Simulation summary

At the hybrid DFT (HSE06) level, the (101) surface of SrBe2N2 (I4/mcm) (8.9 Å film) shows a mean nearest-neighbor separation of 1.776 Å, a distance between the top and bottom atomic planes of the slab of 7.256 Å and a shortest nearest-neighbor distance of 1.482 Å.

At the DFT (PBEsol) level, cubic intermetallic MgZrIrIn (No. 216) shows a formation energy of -0.5 eV per atom.

At the r2SCAN+D3(BJ) level, the (10-10) face of hexagonal Hf3IrAl3Si2 (hafnium iridium aluminum silicide) (No. 189) (film thickness 5.7 Å) shows a workfunction of 3.5 eV.

At the hybrid DFT (HSE06) level, a substitutional phosphorus impurity at the oxygen site (P_O) in zircon-type LuVO4 (No. 141) (doped with 4.17% phosphorus) shows a length of lattice vector a of 7.128 Å, a lattice parameter c of 6.262 Å, a mean separation between the doped site and its nearest neighbour (NN) of 2.105 Å and a change in cell volume per atom of 3.494 %.

According to v2-sregTM, a substitutional aluminum impurity at the palladium site (AlPd) in tetragonal PdNiGe (palladium nickel germanide) (No. 129) (site fraction 1/8) has a N(E) within ~0.4 eV of EF of 0.391 states/eV per atom.

According to HSE06+D3, monoclinic Si2OSe3 (No. 12) has a calculated energy gap of 3.2 eV.

According to DFT (PBEsol), Ru substituting for Rh in HfRh2Ga (I4/mmm) (1 in 16) has a N(E) within ~0.4 eV of EF of 0.282 states/eV per atom.

At the DFT (r2SCAN) level, Co substituting for Nb (4-fold site) in gamma-Nb4N3 (I4/mmm) (12.5% Co) shows a length of lattice vector a of 4.363 Å, a lattice parameter c of 8.538 Å, an average nearest-neighbor distance at the 4-coordinate dopant site of 2.118 Å and a change in cell volume per atom of -2.394 %.

According to hybrid DFT (HSE06), a substitutional tantalum impurity at the scandium site (TaSc) (14-fold site) in tetragonal intermetallic Sc3CoCu2 (No. 123) (site fraction 1/12) has a N(E) within ~0.4 eV of EF of 0.518 states/eV per atom, a degree of spin polarisation around EF of 7.33 %, a total magnetization of the cell of 3.255 μ_B and a maximum atom-resolved spin moment of 1.704 μ_B.

According to DFT (PBEsol), Pd4NiAlP (P4/mmm) has a N(E) within ~0.4 eV of EF of 0.249 states/eV per atom.

According to hybrid DFT (HSE06), a substitutional silicon impurity at the gallium site (SiGa) (next to 4 Sb) in tetragonal Ga3Al2As2Sb3 (No. 119) (site fraction 1/9) has a calculated largest gap near EF of 0.742 eV and a calculated HOMO-LUMO energy gap ΔEHL of 0.000 eV.

At the hybrid DFT (HSE06) level, a thin film exposing the (11-20) face of intermetallic BaLaAu4 (thickness ≈ 7 Å, indices referred to the ordered cell) shows a calculated energy gap of 0.0 eV.

According to r2SCAN+SOC, tetragonal Sc10Ag8SnSi (scandium silver tin silicide) (No. 139) (remark: doubtful: it includes the strain energy of another functional's geometry) has a formation energy of -0.3 eV per atom.

At the optB86b-vdW level, rhombohedral NaIrPb2O6 (sodium iridium lead oxide) (No. 146) shows a N(E) within ~0.4 eV of EF of 0.395 states/eV per atom.

At the vdW-DF2 level, monoclinic MgMn2Cl6 (magnesium manganese chloride) (No. 12) (remark: not the ground state; doubtful) shows an average electron effective mass of 2.32 m_e.

At the DFT (LDA) level, a monoclinic intermetallic Ni4ZnAl(100) slab (No. 12) (film thickness 3.8 Å) shows a N(E) within ~0.2 eV of EF of 1.063 states/eV per atom.

According to DFT (PBEsol), tetragonal intermetallic AuCu (No. 141) has a N(E) within ~0.2 eV of EF of 0.286 states/eV per atom and a mean magnitude of the group velocity on the Fermi surface of 11.17 10⁵ m/s.

At the vdW-DF3-opt1 level, a neutral interstitial oxygen atom (O_i) in tetragonal intermetallic Sc3Pd2Ni (No. 123) (supercell of 24 atoms) shows a N(E) within ~0.4 eV of EF of 0.664 states/eV per atom.

At the DFT (PBEsol) level, a substitutional manganese impurity at the hafnium site (MnHf) in rhombohedral intermetallic Hf3Pd4 (No. 148) (site fraction 1/12) shows a degree of spin polarisation around EF of -1.55 %.

At the hybrid DFT (HSE06) level, a substitutional chromium impurity at the titanium site (CrTi) (site 4 of 5) in rhombohedral Hf2ZrTi5N8 (hafnium zirconium titanium nitride) (No. 160) (doped with 6.67% chromium) shows a total magnetization of the cell of 2.799 μ_B and a maximum atom-resolved spin moment of 2.423 μ_B.

At the DFT (LDA) level, orthorhombic Ca4AuAgN2 (calcium gold silver nitride) (No. 38) (remark: doubtful: it includes the strain energy of another functional's geometry) shows a formation energy of -1.0 eV per atom.

At the rVV10 level, HfZrH4S4 (C2/m) shows a calculated energy gap of 1.1 eV.

According to HSEsol, a tetragonal intermetallic V5Cr4(110) slab (No. 139) (film thickness 12.3 Å) has a workfunction of 5.1 eV.

At the DFT (r2SCAN) level, orthorhombic intermetallic Lu2AuCu (No. 26) shows a ΘD (elastic) of 188.8 K.